DFT results

At the r²SCAN level, TaMn2Fe2Cd (C2) (remark: doubtful: it includes the strain energy of another functional's geometry) shows an energy of mixing from TaFe4Cd and TaMn4Cd in the F-43m structure of -5.472 meV/atom.